First-principles data

Q: What does r2SCAN+U shifted to the HSE06 gap give for orthorhombic CuMnPdO4 [#74]?
A: The real part of the refractive index for E ∥ a at 589 nm is 2.79, the index of refraction along b at a wavelength of 589 nm is 4.39 and the refractive index nc at 589 nm is 4.17.